{"formula": "Ca-doped monoclinic ZrO2 (P21/c) with Ca on 3.12% of cation sites and charge-compensating vacancies on 1.56% of O sites", "case": "clamped to the polar phase's (111) plane at +1% biaxial strain, in its own lowest orientation, one quasi-random Zr31CaO63 cell", "xc": "DFT-r2SCAN", "remark": "not checked against measurements", "energy referenced to the polar Pca21 film [meV per formula unit]": 23.4}